Simulation summary

Q: What does r2SCAN meta-GGA give for orthorhombic AlDyO$_{3}$?
A: The avg. Bader charge (Dy) is 2.19 e, the avg. Bader charge (Al) is 2.59 e and the avg. Bader charge (O) is -1.60 e.

Q: What does r2SCAN meta-GGA give for BeB$_{12}$C$_{2}$ (space group R$\bar{3}$m)?
A: The bulk modulus B is 229 GPa.

Q: What does r2SCAN meta-GGA give for Cr$_{2}$AgAcO$_{8}$ (space group P$\bar{3}$m1)?
A: The formation energy per atom is -2.11 eV/atom.

Q: What does r²SCAN+rVV10 give for BiCuHf (space group I4/mmm)?
A: The real part of the dielectric function at 633 nm is -4.8 and the ε″(633 nm) is 22.

Q: What does r²SCAN+rVV10 give for Sn$_{2}$InCs$_{2}$Br$_{7}$ (space group I4/mmm)?
A: The DOS-weighted average of E − E$_{VBM}$ over occupied Sn 5s states is -6.03 eV, the Sn 5p PDOS per atom integrated over occupied states is 1.6, the Br 4p PDOS per atom integrated over occupied states is 5.5 and the DOS-weighted average of E − E$_{VBM}$ over occupied Br 4p states is -3.42 eV.

Q: What does HSE06 hybrid DFT give for Fe$_{5}$CuO$_{8}$ (space group F$\bar{4}$3m)?
A: The theoretical minimum vertical gap between the valence and conduction bands is 0.79 eV.

Task: estimate the r²SCAN+rVV10 result for Cd(XeF2)(BF4)2 (space group P21/c).
Answer: m$_{e}$* 3.00 m₀

Q: What does r²SCAN+rVV10 give for (NH4)4(UO2)2(C2O4)3(SCN)2·2H2O (space group P-1)?
A: The atomic volume is 10.4 Å³ per atom.

Q: What does r2SCAN meta-GGA give for Rh$_{3}$Mg$_{2}$Ge (space group Cmmm)?
A: The mean Bader atomic volume of magnesium is 5.0 Å³, the mean Bader atomic volume of rhodium is 20.8 Å³ and the mean Bader atomic volume of germanium is 12.9 Å³.

Task: estimate the r2SCAN meta-GGA result for AuPdSb$_{4}$ (space group P2$_{1}$/c).
Answer: C44 30.0 GPa, C55 30.3 GPa, C66 30.1 GPa, C15 -1.5 GPa, C25 0.1 GPa and C35 -0.6 GPa

Task: estimate the r²SCAN shifted to the HSE06 gap result for WTlSbO$_{6}$ (space group Ima2).
Answer: long-wavelength refractive index 2.09, high-frequency dielectric constant 4.38, refractive index at a wavelength of 589 nm 2.16, birefringence Δn at long wavelengths 0.015, birefringence at a wavelength of 589 nm 0.021 and V-number 22

Task: estimate the r²SCAN+rVV10 result for Y$_{2}$AtBr$_{2}$ (space group C2/m).
Answer: conduction-band mass along the layers 1.8 m₀, n-type DOS effective mass 4.6 m₀, effective density of states in the conduction band at 300 K 2.5e+20 per cm³, gap to the next-higher conduction band 0.05 eV, effective hole mass 10 m₀ and in-plane effective mass of holes 8.1 m₀